Crystal & System & Method & Remark & Result \\
\hline
hydroxylated α-Al$_{2}$O$_{3}$(0001) slab carrying 15.3 bridging OH groups per square nanometer of surface & Al atom (bonded to 3 F, and to O of the surface) of intact adsorbed AlF3, coverage 0.73 per nm² & PBEsol ΔSCF on r2SCAN+rVV10 geometries & not checked against measurements & Al 2p3/2 binding energy shift relative to Al bonded to 3 F in gas-phase AlF$_{3}$ -4.08 eV \\
clean RuAl(110) slab & surface Al atom (bonded to 6 Ru and 3 Al, and to F of the adsorbate; level with the adsorbate-free surface's top heavy atom) beside reacted MoF6 (split into F5Mo (on Al and Ru) and F (on Al and Ru)), coverage 1.00 per nm² & r2SCAN ΔSCF on r2SCAN+rVV10 geometries & its lab check passed, but had no case like this; other products may be lower & ΔBE(Al 2p3/2) vs. the substrate peak 0.66 eV; ΔBE_initial(Al 2p3/2) vs. substrate peak 0.62 eV; core-hole screening contribution to the Al 2p3/2 BE shift relative to the substrate signal 0.04 eV \\
bare NiAl(110) & surface Al atom (bonded to 6 Ni and 2 Al, and to O of the adsorbate; 0.2 Å above the adsorbate-free surface's top heavy atom) beside intact adsorbed Si(OEt)4, coverage 1.08 per nm² & RPBE ΔSCF on r2SCAN+rVV10 geometries & its lab check passed, but had no case like this; partly dissociated, with a bond stretched by over 18% & ΔBE(Al 2p3/2) vs. the substrate peak 0.45 eV \\
α-cristobalite SiO2(101) with 4.9 single silanols per nm² & Al atom (in C4H10AlO; bonded to O and C, and to 2 O of the surface) of the adsorbed product of the step O-H* + AlMe2(OiPr) → O-AlMe(OiPr)* + CH4, coverage 0.61 per nm² & HSE06 ΔSCF on r2SCAN+rVV10 geometries & not checked against measurements; the product may have lower forms & Al 2p3/2 core-level shift relative to Al bonded to O and 2 C in gas-phase AlMe2(OiPr) -0.01 eV \\
AlN(10$\bar{1}$0) with coadsorbed NH$_{2}$ and H, one on each first-layer Al and N atom, respectively & Al atom (in AlCl2; bonded to 2 Cl, and to 2 N of the surface) of the adsorbed product of the step N-H* + AlCl3 → N-AlCl2* + HCl, coverage 1.08 per nm² & r2SCAN ΔSCF on r2SCAN+rVV10 geometries & its lab check passed, but had no case like this; the product may have lower forms & ΔBE(Al 2p3/2) vs. the substrate peak 1.43 eV; ΔBE_initial(Al 2p3/2) vs. substrate peak 1.10 eV; core-hole screening contribution to the Al 2p3/2 BE shift relative to the substrate signal 0.33 eV \\